DFT results

When near-interface H interstitial in the o-HfO2(100)/a-SiO2 stack (depth of 6.4 Å in amorphous SiO2 from interface 1, 1 O neighbor(s) in charge state +1, 1 Si neighbor(s) in charge state -1) is calculated with DFT-HSE06 (remark: one site in one model; a metastable level; the H stays a proton, with its electrons on the stack's own atoms; its depth differs with its charge; this method missed its lab check; includes rebonding), the unrelaxed 0 → -1 transition level above the valence band of orthorhombic HfO2 is 6.03 eV, the Franck-Condon relaxation energy in charge state -1 after the vertical transition from 0 is 2.30 eV, the unrelaxed -1 → 0 transition level above the valence band of orthorhombic HfO2 is 0.80 eV, the Franck-Condon relaxation energy in charge state 0 after the vertical transition from -1 is 2.93 eV and the configuration coordinate displacement ΔQ for the 0/-1 transition is 11.6 amu^½ Å.